First-principles data

α-cristobalite SiO2(101) with 4.9 single silanols per nm², band of the O-H stretch of weakly hydrogen-bonded OH bonded to Si (the higher in wavenumber of 2 such; 2 modes per cell) at the reacting site before the step O-HfCl3* + glycol → O-HfCl2(OCH2CH2OH)* + HCl (earlier: HfCl4 binds at O-H and loses Cl as HCl), 1.6 nm² cell by PBEsol (remark: not checked against measurements; rough, from few k-points) -> infrared intensity (per cell, summed over both in-plane directions) 640 km/mol
zinc-blende GaAs, Ga–vacancy defect pair (GaAs–VAs), charge +2, spin 1/2, about Cs symmetry, nucleus: Ga with 1 Ga at 2.35 Å and 2 As at 2.43 to 2.44 Å, 2.35 Å from the atom with the most spin by r2SCAN on HSE06 geometries (remark: probably depends on the cell's size) -> net spin on the atom (in its Voronoi cell) -0.003 electrons
HfO$_2$/SiO$_2$ dielectric stack on the (001) surface of Si$_{0.75}$Ge$_{0.25}$ constrained in plane to the Si lattice constant, Si atom (bonded to 3 Si at 2.37 to 2.38 Å; 2.1 Å from the defect's centre; 7.4 Å into the Si0.75Ge0.25 from the Si0.75Ge0.25/SiO2 interface at the channel's lower face) at a Si vacancy (charge -2; 7.3 Å into the Si0.75Ge0.25 from the Si0.75Ge0.25/SiO2 interface at the channel's upper face) in a stack by HSE06 ΔSCF (remark: atoms' shifts narrowly missed their lab check; one small model of the interface; the alloy is an ordered stand-in; an unsure alignment; the frozen core made Si's shifts 12% too large in test molecules; not converged with the cell's size) -> core-level Si 2p binding-energy shift (relative to the mean line inside the Si0.75Ge0.25 without the defect) -1.32 eV
polar orthorhombic (Pca21) ZrO2 with Ga on 12.5% of the cation sites and compensating vacancies on 3.12% of the O sites, (111) film at 0% biaxial strain, one quasi-random Zr28Ga4O62 cell by HSE06 on r2SCAN+rVV10 geometries (remark: not checked against measurements; the polar phase is strongly distorted) -> calculated band gap (counting any defect levels) 5.39 eV
free-standing rutile (P42/mnm) TiO$_2$(110) slab with 6 cation layers, 2×1 lateral cell (38 Å²), no adsorbates, 1 substitutional Hf at Ti sites, dopants in the subsurface cation layer by r2SCAN on r2SCAN+rVV10 geometries (remark: not checked against measurements) -> solution energy (taking up monoclinic HfO2 and giving off rutile TiO2) 0.529 eV per Hf, change on doping in the vacuum-level step (face near the dopants minus far face) 0.28 eV
(Li, Y)-codoped w-ZnO with Li on 4.17% and Y on 4.17% of cation sites, no applied stress, one quasirandom Zn$_{44}$Li$_2$Y$_2$O$_{48}$ supercell, lowest-energy route found for polarity inversion of 48 f.u., path unconstrained by r²SCAN (remark: not checked against measurements) -> switching barrier 51.1 meV per formula unit
NiAl (Pm$\bar{3}$m, No. 221), Mn–O complex, with Mn substituting for Al and O sitting off-center in the Ni vacancy,, CsCl prototype, 108-site cell, d$_{pair}$ = 2.11 Å, d$_{sites}$ = 2.48 Å, 3 host atoms neighboring both defects, O adjacent to 3 Al + 1 Ni by r²SCAN -> change in the relaxation volume on pairing 0.4 Å³, largest displacement of a host atom 0.29 Å, Bader charge of Mn 0.71 e, shortest Mn-Ni distance 2.50 Å, displacement of Mn off the lattice site 0.04 Å, Bader charge of O -1.62 e
a Si dangling bond (backed by three Si) near the interface of SiO2 on Si(001), 0.7 Å into the Si from interface 2, total charge -1, reaction: Si-H + H in a bond of the channel → bare Si + H2 by r2SCAN + transition-state theory with a kT/h prefactor (remark: one path at one site in one model; the bonds that change differ from those named; the same calculation in HSE06 missed its lab check) -> log10 of the zero-point-corrected forward rate per second (at 125 °C) 4.4, log10 of the zero-point-corrected forward rate per second (at 400 °C) 8.1, log10 of the zero-point-corrected reverse rate per second (at 125 °C) 0.8, log10 of the zero-point-corrected reverse rate per second (at 400 °C) 6.0